otherwise unpassivated AlN(11-20) surface, reaction H* + H* → H2(g) (recombinative desorption) at two bonded surface atoms (Al-H and N-H), surface cell area 1.07 nm² by r2SCAN+rVV10 => transition-state interatomic distance of the H–H bond made in the reaction 1.03 Å, R(Al-H) in the transition-state geometry, bond broken 1.77 Å, R(N-H) in the transition-state geometry, bond broken 1.40 Å, lower bound on the imaginary vibrational wavenumber of the transition state 1299 cm^-1
second transition state in the aqueous cleavage of the Si-C bond of Si(OH)3-CH2SiH3 (a cluster model of SiC or SiCO) by HF, 1 further explicit water, etchant at 1 mol/L, dissociative path; at this point: Si-F forms and 2 H transfers by ωB97M-V/SMD//B3LYP-D4 => IAO atomic charge at the Si centre 1.87 e, IAO-derived partial atomic charge on the C being displaced -0.89 e, WBI(Si–F, forming) 0.09
gas-phase conversion of the N,N'-dimethylacetamidinate complex Ir(Me-amd)(CO)2 to IrH(Me-amd)(NH2)(CO)2 by oxidative addition of NH3, Me-amd: N,N'-dimethylacetamidinate by ωB97M-V//ωB97X-D3(BJ) (remark: this method missed its lab check on transition metals' reaction enthalpies) => ΔH_rxn at 298 K 37.0 kJ/mol, Gibbs free energy of the products relative to the reactants at 100 °C and 1 bar 98.3 kJ/mol, Gibbs free energy of the products relative to the reactants at 200 °C and 1 bar 114.2 kJ/mol, Gibbs free energy of the products relative to the reactants at 300 °C and 1 bar 129.9 kJ/mol, Gibbs free energy of the products relative to the reactants at 400 °C and 1 bar 145.2 kJ/mol
H/Ge(001)-(2×1) (H on the remaining sites, one Sb at the other end of the first atom's dimer), reaction Cl* + H* → HCl(g) (recombinative desorption) at neighbouring atoms of two dimers in one row (Ge-Cl and Ge-H), bare Sb (no H), cell area 2.56 nm² by rev-vdW-DF2//r2SCAN+rVV10 (remark: r2SCAN+rVV10 missed its lab check on barriers; no saddle was found) => activation energy Ea 1.88 eV
surface reaction MoO2Cl2_ads → MoO2Cl_ads + Cl_ads on single-crystal Mo(110) by harmonic transition-state theory on rev-vdW-DF2 (remark: this method missed its lab check on barriers; it probably has a faster way to split) => lg(k_fwd/s⁻¹) at 200 °C 7.3, lg(k_fwd/s⁻¹) at 300 °C 8.2, lg(k_fwd/s⁻¹) at 400 °C 8.9, log10 of the site-normalized backward rate constant in s⁻¹ at unit coverages, 300 °C 5.0, log10 of the reactive sticking coefficient at 300 °C 0.0
gas-phase dissociative electron attachment e⁻ + (SiMeCl2)2 → CH3SiClSiCl2CH3 + Cl⁻, parent molecule: 1,1,2,2-tetrachloro-1,2-dimethyldisilane by PBE0-D3(BJ)//ωB97X-D3(BJ) (remark: not checked against measurements) => reaction threshold energy from thermochemistry at 0 K 1.10 eV
indium gallium zinc oxide [P2/m], Ag(Ga) defect, no cation disorder, net spin moment per supercell 0 μB in charge state 0 and 1 μB in charge state -1 by r²SCAN (remark: such energies were too low in their lab check) => vertical photoluminescence energy for electron capture at charge 0 0.09 eV, optical ionization energy (vertical) for electron detrapping from charge -1 1.56 eV, vertical emission energy for recombination of a valence band hole with the defect in charge state -1 0.23 eV, vertical valence-band-to-defect transition energy, initial charge 0 1.70 eV
β-trisilicon tetranitride, Si(N)–H(i), charge +1, spin 1/2, on the N site with 3 Si at a mean 1.74 Å, about Cs symmetry, nucleus: Si with 3 N at 1.72 to 1.75 Å and 1 Si at 2.19 Å, 2.19 Å from the atom with the most spin, mean of 2 alike by PBEsol on HSE06 geometries (remark: this charge is never the stable one) => Voronoi spin population of the atom 0.033 electrons